Calculated properties

* CdSnP2 [R3m]: MACE-MPA-0 (machine-learned potential) volume 27 Å³ per atom
* Ni2GeSi [P21/m], (010) surface, 5.1 Å film: DFT-PBEsol surface energy 1.9 J/m2
* ordered In0.5Ga0.5Se [R3m], atomically thin sheet, 1-layer slab: HSE06@PBE (remark: doubtful) electron affinity (EA) 4.1 eV
* Cu3 O4 Sn1, atomically thin sheet: DFT-PBEsol (remark: doubtful: the cell and its end members may not have kept one structure) mixing energy relative to isostructural SnO and CuO sheets 10.14 meV atom⁻¹
* S2 Ti1, neutral vacant S site (Va_S) in a sheet, titanium-rich, 48 atoms/cell: DFT-r2SCAN (remark: doubtful: it includes the strain energy of another functional's geometry) formation energy E_f -0.6 eV
* K2Na3Cl5 [I4/mmm]: DFT-PBEsol lowest q = 0 optical phonon frequency ν_opt (minus sign if imaginary) 41.36 cm⁻¹, ⟨ε_∞⟩ 2.482, orientationally averaged refractive index in the long-wavelength limit 1.575, birefringence Δn (n_e − n_o) -0.007
* Al3 As4 B2 Ga1 P2 [Cm]: DFT-PBE volume 19 Å³ per atom
* ordered GaAs0.5Sb0.5 [P3m1], S substituting for As (S_As), doped with 25% sulfur: DFT-PBEsol density of states N(E) averaged over approximately E_F ± 0.4 eV 0.203 states/eV per atom